DFT results

Crystal & Space group & Case & Theory & Remark & Result \\
\hline
an N vacancy with added 2 H near the interface of Si3N4 on the polar faces of Al0.25Ga0.75N & - & 1.4 Å into the Al0.25Ga0.75N from interface 1, the metal face, (0001), of Al0.25Ga0.75N against Si3N4 & TASK & one site in one model; shallow levels aren't counted; the passivant doesn't stay bonded at the defect; its depth differs with its charge & stable charge with the Fermi level at the VBM of Al0.25Ga0.75N 3 e; stable charge with the Fermi level at the CBM of Al0.25Ga0.75N -1 e \\
wurtzite aluminum nitride & - & Se(N) defect, charge 0, spin 1/2, about Cs symmetry, nucleus: Se with 4 Al at 2.28 to 2.36 Å, part of the defect, 2.36 Å from the atom with the most spin & PBEsol on HSE06 geometries & - & net spin on the atom (in its Voronoi cell) 0.001 electrons \\
non-crystalline In-Ga oxide of metal composition In:Ga = 3:1 & - & O vacancy with one H 2.6 Å away (charge 0; as H on metal; the missing O was bonded to 2 In and 1 Ga; the metals nearest to the vacant site are Ga at 1.9 Å, In at 2.3 Å, In at 2.3 Å, Ga at 3.0 Å and In at 3.4 Å) & HSE06 on r2SCAN geometries & not checked against measurements; a learned potential made the glass; this form is never the stable one in HSE06 & standard deviation of the whole ESR pattern from In, Ga and H hyperfine splittings 91.8 mT; standard deviation of the whole ESR pattern from In, Ga and H hyperfine splittings (without the nucleus that adds most) 26.5 mT; participation ratio of the spin (as a share of a cell of about 180 atoms) 0.028 \\
ordered Hf0.5Zr0.5O2 & No. 7 & nearest-neighbor Ta(Hf)–H(i) pair, C1-symmetric defect in the -1 charge state, polar orthorhombic host with alternating hafnium and zirconium (001) planes & HSE06 at r2SCAN's lattice & - & bond length H-Ta (at the defect) 1.818 Å \\
non-crystalline In-Zn oxide of metal composition In:Zn = 1:3 & - & O atom (neighbours Zn at 1.88 Å (which has 4 O), Zn at 1.95 Å (4 O), Zn at 1.96 Å (4 O)), non-defective cell, melt-quench realization 5, spectrum broadened by 1 eV, photon energies calibrated using the experimental ZnO peak & r2SCAN with half a core hole & not checked against measurements; a learned potential made the glass & peak cross-section of the O K-edge absorption (1st of 3 peaks) 1.20 Mb; peak cross-section of the O K-edge absorption (2nd of 3 peaks) 0.66 Mb; peak cross-section of the O K-edge absorption (3rd of 3 peaks) 0.60 Mb \\
W_5 on clean monoclinic WO3(001) & - & lowest-energy structure found, unreacted with the surface & r2SCAN+rVV10 & this method missed its lab check; may include a change of the surface itself & energy per atom relative to the bulk metal 2.24 eV; binding energy per atom against free atoms (positive if bound) 6.11 eV \\
an intermediate of the gas-phase ligand exchange NiCp(NO) + AlH3 → NiH(NO) + AlH2Cp & - & singlet, with both the old and the new bonds & ωB97X-D3(BJ) & spin-contaminated & Al-C distance (bond that the reaction forms) 2.13 Å; Al-C Mayer bond order (bond that the reaction forms) 0.75 \\
bare monoclinic ZrO2(001) & - & ordered monolayer of the phosphonic acid C4H11O3P (R-PO(OH)2 → RPO3H* + H*, R = butyl, H* on a surface anion) & BEEF-vdW on rev-vdW-DF2 geometries & this kind of calculation missed its lab check; at one density or more, protons moved, so the layer isn't quite the equation's product; at one density or more, includes a rearrangement of the surface & packing density with the lowest energy per molecule (out of 2.48 and 3.73) 2.48 molecules/nm² \\
bare Ge(100), with buckled dimers (p(2×2)) & - & band of the umbrella of CH3 bonded to N (mixed with the antisymmetric deformation of CH3 bonded to N; 8 modes per cell) at the reacting site after the step Hf(NMe2)4 → Hf(NMe2)3* + NMe2*, 1.3 nm² cell & r2SCAN+rVV10 & not checked against measurements; the product may have lower forms & infrared intensity (per cell, field normal to the surface) 3.9 km/mol \\
Si(100)-(2×1), with one F on each dimer atom & - & etch step (*Ge)2(*GeF)SiF + F(g) → (*Ge)(*GeF)SiF2 + *Ge• (F• breaking the Si-Ge back bond, from the Si side; Ge in place of three of the site's Si neighbours), 1.18 nm² cell & rev-vdW-DF2//r2SCAN+rVV10 & not checked against measurements; its electronic state is in doubt & reaction energy (from the separated reactants to the product) -4.08 eV \\
α-SnO & P4/nmm & rhenium substitutional on tin & HSE06 & an unsure finite-size correction; spin-orbit coupling matters here, and is left out; less sure for a partly filled d or f shell; a charge may not be stable; this method missed its lab check & transition level above valence band (+1/0) 0.11 eV; transition level below conduction band (+1/0) 0.22 eV \\
near-interfacial H_i defect in the a-SiO2/single-layer MoS2 heterostructure & - & amorphous SiO2 layer, 7.7 Å away from interface 2, bonded to 1 oxygen when the charge is +1 and to 1 silicon when it is -1 & r2SCAN+rVV10 & one site in one model; shallow levels aren't counted & stable charge with the Fermi level at the VBM of monolayer MoS2 1 e; stable charge with the Fermi level at the CBM of monolayer MoS2 -1 e \\
individual In atom on the (0001) surface of Mg & - & - & PBEsol & the same calculation in r2SCAN+rVV10 missed its lab check on metal adatoms & adsorption energy from the free atom (negative if bound) -2.136 eV \\
TaHI4 + AlH3 → TaH2I3 + AlH2I (gas-phase ligand exchange) & - & - & ωB97X-D3(BJ) & - & Ta-H distance (new bond in the first product) 1.74 Å; Ta-H Mayer bond order (new bond in the first product) 0.97; Hirshfeld charge on the Ta in the first product 0.38 e; Al-I distance (new bond in the second product) 2.45 Å; Al-I Mayer bond order (new bond in the second product) 1.20; Hirshfeld charge on the Al in the second product 0.46 e \\
Al-P hydrolysis step in acidic wet etching of AlP (modeled by the AlCl2(H2O)-PH2 cluster) with aqueous H3O⁺ & - & reactants plus 3 explicit H2O, etchant conc. 1 M, hydrolysis route & ωB97M-V/C-PCM//B3LYP-D4 & this method missed its lab check; the metal has fewer neighbors than in many solids, so may react far more easily than its film; the metal may hold too few waters; ωB97M-V's barriers on metals are below measured ones & Gibbs energy barrier at 25 °C (largest rise from the reactants or any minimum reached first) 40.2 kJ/mol; log10 of the Eyring rate per bond in s⁻¹ (25 °C, 1 mol/L of etchant) 5.7 \\
monolayer of MoS2, then modified (S replaced by 2 O: 2.9 per nm²) & - & recoil ejection of SO from the surface, whole SO group kicked along the outward surface normal, 2 S–O bonds to the surface, group's S atom 0.87 Å below the topmost atom, 1.40 nm² cell, 0 K & r2SCAN & not checked against measurements & frozen-atom removal energy (to take neutral SO far away with every atom frozen) 3.53 eV \\
parallel-aligned WS2 bilayer undergoing in-plane interlayer translation from AbA BcB to AbA CaC registry & - & under -1% biaxial strain, stacking listed bottom to top, anions in uppercase & optB86b-vdW & not checked against measurements; this method probably binds layers somewhat too strongly & interlayer binding energy 24.96 meV/Å²; sliding barrier 13.95 meV per unit cell; sliding barrier per area 1.637 meV/Å² \\
ceria (CeO2) & - & Cd(Ce) defect & HSE06 & - & zero phonon line (electron capture at charge +1) 2.42 eV; relaxation energy (electron capture at charge +1) 1.14 eV; mean phonon energy (electron capture at charge +1) 90 meV; lower bound on the Huang Rhys factor (electron capture at charge +1) 12.7; classical barrier to nonradiative capture (electron capture at charge +1) 0.36 eV; emission peak if radiative (electron capture at charge +1) 1.28 eV \\
non-crystalline In-Ga oxide of metal composition In:Ga = 1:5 & - & O atom (neighbours Ga at 1.85 Å (which has 4 O), Ga at 1.91 Å (5 O), Ga at 2.10 Å (5 O); 2.45 Å from the defect) at interstitial H (charge -1; as H on metal; nearest metals Ga at 1.5 Å, Ga at 2.6 Å, Ga at 2.7 Å, In at 2.8 Å and Ga at 3.1 Å) & HSE06 on r2SCAN geometries & such values missed their lab check; a learned potential made the glass; usually not the lowest form at this charge; includes a lasting rearrangement of the glass & quadrupole coupling C_Q of ¹⁷O 5.93 MHz; field-gradient asymmetry η 0.64 \\
fluorinated α-Al2O3(0001), with 15.3 F per nm² & - & ligand transfer F* + SnCl4 → Cl* + SnFCl3, which hands Cl to a top Al atom (originally bonded to 3 O and 3 F), 1.37 nm² cell & ωB97M-V//r2SCAN+rVV10 & not checked against measurements & adsorption energy before reaction (negative if bound) -0.39 eV; reaction energy (from the separated reactants to the separated products, in the surface's lowest form found) 1.42 eV \\
α-cristobalite SiO2(101) with a single-silanol density of 4.9 nm⁻² & - & band of the Si-H stretch of SiH bonded to two N and O (one mode per cell) at the reacting site after the step Hf-O-H* + SiH(NMe2)3 → Hf-O-SiH(NMe2)2* + HNMe2 (earlier: HfCl4 binds at O-H and loses Cl as HCl, then H2O replaces the grafted group's Cl with OH, releasing HCl (three times)), cell area 1.6 nm² & rev-vdW-DF2 & such values missed their lab check in r2SCAN+rVV10; the product may have lower forms & harmonic wavenumber 2158 cm-1 \\
4H-silicon carbide & - & nearest-neighbor P(C)–Sc(Si) pair, 4H polytype, charge +1, spin 1/2, on the quasi-cubic site of C and the quasi-cubic site of Si, about Cs symmetry, nucleus: C with 3 Si at 1.86 to 1.91 Å and 1 Sc at 2.14 Å, with the most spin & PBEsol on HSE06 geometries & - & isotropic ¹³C hyperfine coupling a 37.1 MHz; axial ¹³C hyperfine coupling b (A∥ = a + 2b) 34.0 MHz; net spin on the atom (in its Voronoi cell) 0.361 electrons \\
HfF4(-111) & - & reaction Hf* + 4 F* + 3 CH3OH(g) → Hf vacancy + HfF(OCH3)3(g) + 3 HF(g) at a top Hf atom (originally bonded to 6 F), 1.78 nm² surface cell & RPBE//r2SCAN+rVV10 & r2SCAN+rVV10 missed its lab check on which materials etch & overall reaction energy per atom removed 2.64 eV \\
non-crystalline Ga-Zn oxide of metal composition Ga:Zn = 2:1 & - & O atom (neighbours Ga at 1.83 Å (which has 4 O), Ga at 1.88 Å (5 O), Ga at 1.91 Å (4 O); 3.2 Å from the defect) at an O vacancy (charge 0; the missing O was bonded to 2 Ga and 1 Zn; nearest metals Ga at 1.5 Å, Ga at 1.6 Å, Zn at 3.3 Å, Ga at 3.3 Å and Ga at 3.5 Å) & LAK on r2SCAN geometries & such values missed their lab check; a learned potential made the glass & quadrupole coupling C_Q of ¹⁷O 4.32 MHz; field-gradient asymmetry η 0.39 \\